Simulation summary

Formula & Symmetry & System & Functional & Remark & Electron affinity (EA) [eV] & observed \\
\hline
SrPb2O2Cl2 & C2/m & sheet, 1 layer & hybrid DFT (HSE06) & - & 2.69 & - \\
In$_{5}$NP$_{3}$As(010) surface & Cm, #8 & film thickness 6.1 Å & hybrid DFT (HSE06) & - & 4.08 & - \\
HgPb$_{2}$Br$_{4}$(001) surface & C2/m, #12 & film thickness 7.2 Å & SOGGA & - & 4.56 & - \\
Na$_{2}$H$_{6}$PtO$_{6}$ & P-3, #147 & sheet, 1 monolayer & vdW-DF-cx & - & 1.93 & - \\
aluminum selenide & P3m1, #156 & sheet, 2 layers thick & sX-LDA & doubtful & 7.10 & - \\
YAlCO(11-20) surface & R-3m, #166 & film thickness 8.6 Å & hybrid DFT (HSE06) & - & 2.09 & - \\
In$_{2}$HfCl$_{2}$Br$_{4}$(001) surface & C2/m, #12 & film thickness 11.9 Å & DFT-LDA & - & 3.98 & - \\
Al$_{2}$BAs$_{3}$(100) surface & I-4m2, #119 & film thickness 7.5 Å & hybrid DFT (HSE06) & - & 4.42 & - \\
YbAl2Ge2 & - & (0001) film, about 14 Å thick, with Ga for the outermost Al & DFT (r2SCAN) & 4f levels left out & 4.47 & - \\
PbSe & P63/mmc & (10-10) surface, 10.9 Å film & r2SCAN+rVV10 & - & 4.23 & PbSe (Fm-3m): electron affinity 4.2 eV \\
Ga$_{5}$P$_{2}$Sb$_{3}$(100) surface & Imm2, #44 & film thickness 8.3 Å & sX-LDA & - & 4.12 & - \\
Ag$_{2}$ClBr(110) surface & I-42d, #122 & film thickness 10.6 Å & DFT (PBEsol) & - & 4.96 & - \\